Formula; Space group; Theory; Result
Zr2CoIrSb2; Pm; DFT-r2SCAN; "electrons per atom (filled shells, Zr 4d) 3.1; band centre from the valence band top (filled shells, Zr 4d) -2.12 eV; electrons per atom (filled shells, Co 3d) 8.1; band centre from the valence band top (filled shells, Co 3d) -1.24 eV; electrons per atom (filled shells, Ir 5d) 8.1; band centre from the valence band top (filled shells, Ir 5d) -2.80 eV"
Ni2BiSmO6; R3, No. 146; r2SCAN+U; "electrons per atom (filled shells, Sm 5d) 1.2; band centre from the valence band top (filled shells, Sm 5d) -3.22 eV; electrons per atom (filled shells, Bi 6s) 1.1; band centre from the valence band top (filled shells, Bi 6s) -9.21 eV; electrons per atom (filled shells, Bi 6p) 1.1; band centre from the valence band top (filled shells, Bi 6p) -4.44 eV"
Mg6Pd2Ga; Immm; DFT-r2SCAN; "electrons per atom (filled shells, Pd 4d) 9.7; band centre from the Fermi level (filled shells, Pd 4d) -3.48 eV; electrons per atom (filled shells, Ga 4s) 1.6; band centre from the Fermi level (filled shells, Ga 4s) -6.43 eV; electrons per atom (filled shells, Ga 4p) 3.5; band centre from the Fermi level (filled shells, Ga 4p) -2.61 eV"
Hg2TlKCl6; C2/c, No. 15; r2SCAN+rVV10; "electrons per atom (filled shells, K 3p) 6.0; band centre from the valence band top (filled shells, K 3p) -11.67 eV; electrons per atom (filled shells, Tl 6s) 1.9; band centre from the valence band top (filled shells, Tl 6s) -3.03 eV; electrons per atom (filled shells, Tl 6p) 0.8; electrons per atom (filled shells, Hg 5d) 9.9"
Y3SbSe; Pnma, No. 62; r2SCAN+rVV10; "electrons per atom (filled shells, Y 4d) 2.2; band centre from the Fermi level (filled shells, Y 4d) -2.21 eV; electrons per atom (filled shells, Sb 5s) 1.5; band centre from the Fermi level (filled shells, Sb 5s) -9.81 eV; electrons per atom (filled shells, Sb 5p) 3.8; band centre from the Fermi level (filled shells, Sb 5p) -3.06 eV"
Sr2BaAs6; Cmmm, No. 65; r2SCAN+rVV10; "electrons per atom (filled shells, Ba 5p) 6.0; band centre from the Fermi level (filled shells, Ba 5p) -13.91 eV; electrons per atom (filled shells, As 4s) 1.8; band centre from the Fermi level (filled shells, As 4s) -10.76 eV; electrons per atom (filled shells, As 4p) 3.8; band centre from the Fermi level (filled shells, As 4p) -3.05 eV"
AlYbCsTe3; Cmcm, No. 63; r2SCAN+rVV10; "electrons per atom (filled shells, Te 5s) 1.6; band centre from the Fermi level (filled shells, Te 5s) -12.10 eV; electrons per atom (filled shells, Te 5p) 4.6; band centre from the Fermi level (filled shells, Te 5p) -3.45 eV"
CoCN2; P6_3/mmc, No. 194; DFT-r2SCAN; "electrons per atom (filled shells, Co 3d) 7.3; band centre from the valence band top (filled shells, Co 3d) -2.40 eV; electrons per atom (filled shells, C 2p) 1.9; band centre from the valence band top (filled shells, C 2p) -6.25 eV; electrons per atom (filled shells, N 2p) 4.1; band centre from the valence band top (filled shells, N 2p) -5.27 eV"
C12H16Cu2N8; Fdd2, No. 43; r2SCAN+rVV10; "electrons per atom (filled shells, H 1s) 0.7; band centre from the valence band top (filled shells, H 1s) -6.45 eV"
Ni12VGe3; P4/mmm, No. 123; DFT-r2SCAN; "electrons per atom (filled shells, V 3d) 3.9; band centre from the Fermi level (filled shells, V 3d) -3.14 eV; electrons per atom (filled shells, Ni 3d) 8.9; band centre from the Fermi level (filled shells, Ni 3d) -2.28 eV; electrons per atom (filled shells, Ge 4s) 1.5; band centre from the Fermi level (filled shells, Ge 4s) -10.06 eV"
C16H6CoN10; P2_1/c, No. 14; r2SCAN+rVV10; "electrons per atom (filled shells, H 1s) 0.6; band centre from the valence band top (filled shells, H 1s) -6.05 eV"
L12 SnPt3; -; DFT-r2SCAN; "electrons per atom (filled shells, Pt 5d) 9.1; band centre from the Fermi level (filled shells, Pt 5d) -3.51 eV; electrons per atom (filled shells, Sn 5s) 1.4; band centre from the Fermi level (filled shells, Sn 5s) -8.35 eV; electrons per atom (filled shells, Sn 5p) 2.5; band centre from the Fermi level (filled shells, Sn 5p) -5.53 eV"